## reaction Ru(chd)(CO)3* → Ru(chd)(CO)2* + CO* on Ru(10-15), chd: 1,3-cyclohexadiene
r2SCAN+rVV10//rev-vdW-DF2 results
remark: the same calculation in rev-vdW-DF2 missed its lab check; it probably has a faster way to split
forward activation barrier from the adsorbed reactant: 0.06 eV
transition-state energy referenced to the vapor-phase reactant: -4.67 eV

## amorphous Ga-Zn oxide (Ga:Zn = 5:1), O atom (bonded to 3 Ga at 1.86 to 2.00 Å), defect-free, quenched sample 2
r²SCAN results
remark: such values missed their lab check; a learned potential made the glass
C_Q(¹⁷O): 4.11 MHz
EFG tensor asymmetry: 0.57